Simulation summary

Task: estimate the DFT-PBEsol result for an Al dopant on a Si site (AlSi) (site 4 of 5) in Si5CGe4 (Cm) (1 in 20).
Answer: density of states within about 0.4 eV of the Fermi level 0.115 states/eV per atom

Task: estimate the DFT-r2SCAN result for intermetallic MgYPd4Sn2(11-20) (R-3m) (6.9 Å film).
Answer: surface energy 1.06 J/m2

Q: What does AM05 give for a neutral Rh vacancy (VRh) (8-fold site) in intermetallic Mg4Rh3Ni (R-3m) (32-atom cell, from the pure elements) (remark: doubtful: it includes the strain energy of another functional's geometry)?
A: The formation energy is 1.00 eV.

Q: What does r2SCAN+SOC give for ordered Hf0.25Zr0.75Sb0.5P0.5 (P3m1)?
A: The density of states within about 0.4 eV of the Fermi level is 0.283 states/eV per atom.

Q: What does DFT-PBEsol give for an Al dopant on a Zn site (AlZn) in Ti2ZnN (titanium zinc nitride) (P63/mmc) (1 in 8)?
A: The density of states within about 0.4 eV of the Fermi level is 0.516 states/eV per atom.

Q: What does DSH give for a neutral Ga-on-Al antisite defect (GaAl) (site 3 of 4) in ordered Ga0.125Al0.875N (Fmm2) (64-atom cell)?
A: The theoretical widest gap near the Fermi level is 5.040 eV and the theoretical gap between filled and empty levels is 5.040 eV.

Q: What does DFT-r2SCAN give for the (110) surface of TaFeRhZn (F-43m) (8.5 Å film)?
A: The surface energy is 2.18 J/m2.

Task: estimate the DFT-PBEsol result for a neutral Y vacancy (VY) (next to 8 Co, 4 P and 4 Si) in Co4Y2Si3P (P4mm) (40-atom cell).
Answer: density of states within about 0.4 eV of the Fermi level 0.652 states/eV per atom

Task: estimate the vdW-DF2 result for a Sn dopant on an In site (SnIn) in intermetallic Mg3In (P63/mmc) (1 in 12).
Answer: density of states within about 0.4 eV of the Fermi level 0.431 states/eV per atom

Q: What does DFT-r2SCAN give for intermetallic Nb4Pd9Pt3 (Cm)?
A: The volume is 15.4 Å³/atom.

Q: What does DFT-HSE06 give for the (10-10) surface of Y3NiSn5 (P-62m) (6.6 Å film)?
A: The work function is 3.19 eV.

Q: What does r2SCAN+SOC give for a Sb dopant on a Nb site (SbNb) in K3ZrNb2O9 (potassium zirconium niobium oxide) (P-3m1) (1 in 6) (remark: doubtful: it includes the strain energy of another functional's geometry)?
A: The substitution energy is 4.87 eV.

Q: What does DFT-r2SCAN give for a neutral Ag-on-Pd antisite defect (AgPd) in intermetallic LaPd4Ag2 (I4/mmm) (28-atom cell)?
A: The mean outward shift of the defect site's first shell of neighbours is 0.022 Å and the largest shift of a host atom is 0.128 Å.

Task: estimate the rev-vdW-DF2 result for WO2 (tungsten oxide) (Fddd).
Answer: density of states within about 0.4 eV of the Fermi level 0.294 states/eV per atom

Task: estimate the r2SCAN+D3(BJ) result for a neutral O vacancy (Vac_O) (site 2 of 3) in V3O7 (vanadium oxide) (Pmmn) (40-atom cell) (remark: doubtful).
Answer: net spin moment of the cell 5.998 μB and largest spin moment on one atom 1.215 μB

Q: What does r2SCAN-L give for Sr2Ni4Mg5Zn (Cmmm)?
A: The density of states within about 0.4 eV of the Fermi level is 0.558 states/eV per atom.

Q: What does DFT-r2SCAN give for a neutral Si vacancy (VSi) in CdAg2SiSeTe3 (Cm) (32-atom cell)?
A: The mean outward shift of the defect site's first shell of neighbours is -0.206 Å and the largest shift of a host atom is 0.351 Å.

Q: What does PET-OMat-S (machine-learned potential) give for a neutral Pt vacancy (Vac_Pt) (site 4 of 5) in intermetallic VPt14Ni (P4/mmm) (32-atom cell, from the pure elements)?
A: The formation energy is 1.05 eV.

Task: estimate the vdW-DF2 result for a Nb dopant on a vanadium site (Nb_V) in Cr3Si-type NiV3 (1 in 24) (remark: doubtful: it includes the strain energy of another functional's geometry).
Answer: substitution energy 0.34 eV

Task: estimate the DFT-PBEsol result for Ag2SiSTe2 (Cmc21).
Answer: volume 25.9 Å³/atom

Q: What does rVV10 give for ordered NiNb2S4Te1.5Se0.5 (P1)?
A: The bulk modulus is 39 GPa.

Q: What does DFT-HSE06 give for Bi2AgO3F (P21/m)?
A: The lattice constant a is 7.749 Å, the lattice constant b is 3.549 Å, the lattice constant c is 8.784 Å, the density is 8.291 g/cm³, the mean distance to the nearest neighbour is 2.164 Å and the β of the conventional cell is 100.6 °.

Q: What does HISS give for Ni6SiS2(100) (I4mm) (6.9 Å film)?
A: The density of states within about 0.2 eV of the Fermi level is 0.410 states/eV per atom.

Task: estimate the DFT-r2SCAN result for the (101) surface of Fe3B2 (P4/mbm) (5.0 Å film).
Answer: net magnetic moment 1.50 μB/atom